Simulation summary

crystal, space group, case, functional, remark, formation energy [eV per atom]
Cr1 Fe1 H1, "Pmma, #51", -, SevenNet-l3i5 (machine-learned potential), -, 0.05
Ba2 In1 Mg4 Sn3, "P4̄m2, #115", -, PBEsol, -, -0.50
Ba4Pd4Li3AuZn4, R3m, -, PBEsol, -, -0.42
Mo2 Se8 V1 W1, "Imm2, #44", -, rev-vdW-DF2, -, -0.65
B1 N2 Sc1, "P3̄m1, #164", -, HSE06, doubtful: it includes the strain energy of another functional's geometry, -0.81
Ag6 Cd1 Ga1, "P4/mmm, #123", -, LDA, -, -0.04
Ga7P2Bi4Sb, R3m, -, PET-OMAD-S (machine-learned potential), -, -0.02
pyrite-type cobalt phosphosulfide, -, -, WC, -, -0.71
Ca1 O4 Zn3, "Cm, #8", P1 atomic arrangement with 46% mixed pairs, SevenNet-l3i5 (machine-learned potential), -, -1.76
Hf4WN4, I4/m, -, BLYP, doubtful: it includes the strain energy of another functional's geometry, -1.46
Pd1 S1 Si1, "Pca2₁, #29", -, SCAN, doubtful: it includes the strain energy of another functional's geometry, -0.62
B4 Mo3 V1, "P1̄, #2", -, LDA, doubtful: it includes the strain energy of another functional's geometry, -0.65
S3 Se5 Sn3 Zr1, "P3m1, #156", -, r2SCAN+rVV10, -, -0.78
Ga5 N1 P4, "Imm2, #44", -, PET-OMat-S (machine-learned potential), -, -0.34
Au2 Pt7, "P3̄1m, #162", -, HSE06, -, 0.04
V2W2Mo3, C2/m, -, PBEsol, -, -0.10